Ba2V3O9 (P21), +2.25% uniaxial strain along [001] by PBEsol+DMFT -> long-time d-shell moment in the paramagnet (maximum over sites) 0.993 μ_B, maximum equal-time d-shell moment 1.576 μ_B
nickel diphosphide (#58), on the lattice of NiAs2 by PBEsol+DMFT -> long-time d-shell moment in the paramagnet (maximum over sites) 0.067 μ_B, maximum equal-time d-shell moment 1.064 μ_B, quasiparticle mass enhancement 1.133